{"formula": "gaseous SeEt2⁺", "case": "doublet, cation of: diethylselenium", "xc": "ωB97X-D3(BJ)", "vibrational zero-point energy [eV]": 3.591}
{"formula": "wurtzite ZnO co-doped with Na (4.17% of cation sites) and Sc (4.17% of cation sites)", "case": "zero pressure, one Zn44Na2Sc2O48 SQS", "xc": "HSE06 hybrid DFT", "remark": "not checked against measurements", "longitudinal acoustic velocity along c (open circuit) [km/s]": 6.28}
{"formula": "gaseous MoCp(CO)2⁻", "case": "singlet, anion of: dicarbonyl(cyclopentadienyl)molybdenum", "xc": "ωB97M-V//ωB97X-D3(BJ)", "electronic energy of the triplet state with respect to the singlet state [eV]": 0.18}
{"formula": "amorphous InGaZnO4 of low density (4.75 g/cm³)", "case": "O atom (neighbours Ga at 1.83 Å (which has 3 O), Zn at 1.99 Å (3 O), In at 2.13 Å (5 O); 2.75 Å from the defect) at an O vacancy holding one H (charge -1; as H on metal; the missing O was bonded to 1 In, 2 Ga and 1 Zn; nearest metals Ga at 1.9 Å, Ga at 2.2 Å, In at 2.3 Å, Ga at 2.9 Å and Zn at 3.0 Å)", "xc": "r2SCAN meta-GGA", "remark": "such values missed their lab check; a learned potential made the glass; metals trap two of the electrons, and in HSE06 such forms are almost never as stable as charge +1", "nuclear quadrupole coupling constant C_Q of ¹⁷O [MHz]": 4.50, "quadrupolar asymmetry parameter ηQ": 0.19}
{"formula": "gaseous RuCpEt⁺", "case": "doublet, cation of: (cyclopentadienyl)(ethyl)ruthenium", "xc": "ωB97X-D3(BJ)", "Hirshfeld charge on Ru [e]": 0.53, "total Hirshfeld charge of the cyclopentadienyl group [e]": 0.32, "total Hirshfeld charge of the C₂H₅ ligand [e]": 0.15, "Hirshfeld ρs(Ru)": 0.79, "Hirshfeld spin population of the cyclopentadienyl (Cp) group": 0.11, "Hirshfeld spin pop. on Et": 0.10}
{"formula": "initially unpassivated aluminum (110) surface with oxygen adsorbed to an areal density of 2.2 atoms/nm²", "case": "0.90 nm² surface cell", "xc": "rev-vdW-DF2//r2SCAN+rVV10", "remark": "r2SCAN+rVV10 missed its lab check on level shifts", "φ [eV]": 4.18, "work function change upon surface modification [eV]": -0.08}
{"formula": "CF(ads) on Rh(111)", "xc": "optB88-vdW//rev-vdW-DF2", "remark": "the same calculation in rev-vdW-DF2 missed its lab check", "formation energy w.r.t. CH4(g) + HF(g) + H2(g) [eV]": 1.11}
{"formula": "amorphous ternary oxide containing indium and zinc in a mole ratio of 1 to 3", "case": "In atom (bonded to 5 O; to 6 O without the defect; 2.75 Å from the defect) at interstitial H (charge -1; as H on metal; nearest metals Zn at 1.6 Å, Zn at 1.9 Å, In at 2.7 Å, Zn at 2.9 Å and Zn at 2.9 Å)", "xc": "HSE06 on r2SCAN geometries", "remark": "such values missed their lab check, which had only other elements; a learned potential made the glass; usually not the lowest form at this charge; includes a lasting rearrangement of the glass; the sign means little, as η is near 1", "QCC C_Q for In-115 [MHz]": 330}